Al₃Ga₃NP₃As₂ [Pm] by LDA (remark: doubtful: it includes the strain energy of another functional's geometry) => E_mix (ref. Ga₆NP₃As₂ and Al₆NP₃As₂, both Pm) 11.05 meV/atom
Al₂Ga₄NP₃As₂ [Pm] by r2SCAN => E_mix (ref. Ga₆NP₃As₂ and Al₆NP₃As₂, both Pm) 2.440 meV/atom
Al₅GaNP₃As₂ [Pm] by WC (remark: doubtful: it includes the strain energy of another functional's geometry) => E_mix (ref. Ga₆NP₃As₂ and Al₆NP₃As₂, both Pm) 15.83 meV/atom